formula; space group; system; method; result
YAuIn5; P4/mmm; -; PBEsol; "lowest optical phonon at the zone centre (negative if imaginary) 52.79 cm⁻¹; resistivity from phonons at 300 K (in the basal plane) 18.65 μΩ cm; resistivity from phonons at 300 K (along c) 27.60 μΩ cm; electron-phonon coupling constant λ 0.555; electrons' mean free path at 300 K 7.121 nm"
Nb2Tl; I4/mmm; -; SevenNet-0 (machine-learned potential); lowest optical phonon at the zone centre (negative if imaginary) 98.66 cm⁻¹
Cd2SeTe; I-42d; at 1.5 GPa; PBEsol; lowest optical phonon at the zone centre (negative if imaginary) 32.33 cm⁻¹
HfNbRuZn; I4/mmm, #139; +1.12% [001]/[110] shear strain; r2SCAN; lowest optical phonon at the zone centre (negative if imaginary) 97.08 cm⁻¹
PbBe2ZnSe4; Pm, #6; -; PBEsol; lowest optical phonon at the zone centre (negative if imaginary) 34.60 cm⁻¹
B20 NiSi; P213; -1.2% uniaxial strain along [001]; HSE06; lowest optical phonon at the zone centre (negative if imaginary) 84.06 cm⁻¹
Ti3Mg2; R-3m, #166; biaxially strained by -0.8% in the (0001) plane; PBEsol; lowest optical phonon at the zone centre (negative if imaginary) 155.2 cm⁻¹
ZrTaW2Ge2; P4mm, #99; same cell size and shape as ZrTaV2Ge2; HSE06; lowest optical phonon at the zone centre (negative if imaginary) 103.0 cm⁻¹
Ag3Cu; I4/mmm, #139; -; HSE06; lowest optical phonon at the zone centre (negative if imaginary) 97.60 cm⁻¹
Ga3SbAs2; I-4m2, #119; -; LDA; lowest optical phonon at the zone centre (negative if imaginary) 57.16 cm⁻¹
MnP-type nickel germanide; -; -; r2SCAN; lowest optical phonon at the zone centre (negative if imaginary) 105.0 cm⁻¹
CdNbCu4; F-43m; -; PET-OMat-S (machine-learned potential); lowest optical phonon at the zone centre (negative if imaginary) 89.16 cm⁻¹
LuO2; C2/m, #12; -; r2SCAN; "lowest optical phonon at the zone centre (negative if imaginary) 103.8 cm⁻¹; mean electronic relative permittivity 3.973; long-wavelength refractive index (mean over directions) 1.993"
IrSbP; P2_1/c, #14; -; r2SCAN; lowest optical phonon at the zone centre (negative if imaginary) 101.4 cm⁻¹
Ir4PdAuZn6; I4/mmm; -; PBEsol; lowest optical phonon at the zone centre (negative if imaginary) 64.51 cm⁻¹
RbScS2; P63/mmc; -; SOGGA; lowest optical phonon at the zone centre (negative if imaginary) 59.63 cm⁻¹